DFT results

Compound, Space group, Method, Result
ScPaTe4, P2/m, r2SCAN+rVV10, convex hull distance ΔE_hull 26 meV/atom; cohesive energy 4.65 eV atom⁻¹; density 6.36 g/cm3; ΔEf with SOC -1.147 eV atom⁻¹
orthorhombic BaAu2SnSe4, C2221, r2SCAN+rVV10, elastic stiffness constant C11 75.1 GPa; elastic stiffness constant C12 31.3 GPa; elastic stiffness constant C13 32.2 GPa; elastic stiffness constant C22 41.3 GPa; elastic stiffness constant C23 19.3 GPa; elastic stiffness constant C33 44.3 GPa
orthorhombic Rb2TlIrCl6, Pmmn, r2SCAN+rVV10, formation energy from the elements -1.5 eV atom⁻¹
rhombohedral CsCl3, R-3m, r2SCAN+rVV10, formation energy from the elements -1.3 eV atom⁻¹
hexagonal Y3Mg3CuAuZn, P-6, r²SCAN, unscreened Drude plasma energy 3.79 eV; minimum Drude plasma frequency over polarization directions 3.13 eV; −ε1/ε2 at 633 nm 0.63; αs (opaque sample) 35 %; daylight transmittance of a 10 nm film 29 %; mean imaginary part of the interband dielectric function from 800 to 2500 nm 35
YScMn2Ge2C, Cm, r²SCAN, electric field gradient Vzz at Y 2.78 ×10²¹ V/m²; (Vxx − Vyy)/Vzz at the Y site 0.82; electric field gradient Vzz at Sc -1.68 ×10²¹ V/m²; (Vxx − Vyy)/Vzz at the Sc site 0.98; magnitude of the Sc quadrupole coupling constant 8.92 MHz; highest-frequency Sc NQR line 1.71 MHz
tetragonal NbRuPtGa, I-4m2, r²SCAN, "Re(ε) at 633 nm 13; optical dielectric constant (imaginary part, 633 nm) 26"
ScPt2In2, Pmmn, r²SCAN, Sc 3d PDOS at EF (states/eV/Sc atom) 0.60; Pt 5d PDOS at EF (states/eV/Pt atom) 0.24; In 5s PDOS at EF (states/eV/In atom) 0.052; In 5p PDOS at EF (states/eV/In atom) 0.44
orthorhombic MgIrSi2, Cmcm, r²SCAN, lightness in the CIE L*a*b* color space 70; CIELAB a* 2; color parameter b* -7; CIELAB chroma C* 7
Sr3Pd4Sn4, Immm, r²SCAN, number of 4d electrons per palladium atom in filled states 9.5; EF-referenced center of mass of the occupied Pd 4d partial DOS -3.01 eV; number of 5s electrons per tin atom in filled states 1.5; EF-referenced center of mass of the occupied Sn 5s partial DOS -7.45 eV; number of 5p electrons per tin atom in filled states 3.1; EF-referenced center of mass of the occupied Sn 5p partial DOS -2.33 eV
tetragonal Cs3Au2Br, P4/mmm, r²SCAN, DOS effective mass md* of the conduction band 1.1 m_e; conduction-band effective DOS at room temperature 3e+19 cm⁻³; E_CB2 − E_CB1 0.95 eV; effective hole mass 0.49 m_e; mh* (DOS) 0.46 m_e; Nv at room temperature 7.9e+18 cm⁻³
orthorhombic OsCl4, Cmmm, r2SCAN+rVV10, "∂Eg/∂p -77.5 meV/GPa; computed band gap volume deformation potential 1.41 eV; computed direct band gap deformation potential ∂Eg,dir/∂ln V 1.46 eV; slope of ln(magnetic moment) vs. ln(volume) 0.19; bulk modulus (K) 18.2 GPa"
rhombohedral YZrP2, R-3m, r²SCAN, G 74.8 GPa; elastic modulus (E) 185 GPa; Poisson's ratio 0.23; density 4.92 g/cm3; bulk modulus (K) 115 GPa; universal anisotropy 0.76
monoclinic C16H6Cl2N4, P21/c, r2SCAN+rVV10 shifted to the HSE06 gap, computed excess of the optical onset over the energy gap 0.14 eV; photon energy at which the direct absorption coefficient reaches 10 μm⁻¹ 2.30 eV; α_dir(589 nm) 0.00 per μm; maximum theoretical PV efficiency for a 0.5-micrometer-thick absorber (direct absorption only) 15.2 %
Sr2ZnSi, Amm2, r²SCAN, elastic stiffness constant C44 23.8 GPa; elastic stiffness constant C55 22.3 GPa; elastic stiffness constant C66 29.1 GPa
tetragonal Mg2Pd3Zn, P4/mmm, r²SCAN, formation energy from the elements -0.7 eV atom⁻¹